{"formula": "near-interface O vacancy in Al2O3/Al0.25Ga0.75N(0001)", "case": "a-Al2O3/Al0.25Ga0.75N(0001) Ga-face, interface 1, 4.8 Å into the a-Al2O3, site bonded to 3 Al", "xc": "r²SCAN", "remark": "one site in one model; a nearby site is lower; a lower state of another sort isn't counted; not converged with the cell's size; a lower structure may be missing; the same calculation in HSE06 missed its lab check", "(+2/+1) charge transition level above the VBM of Al0.25Ga0.75N [eV]": 1.28}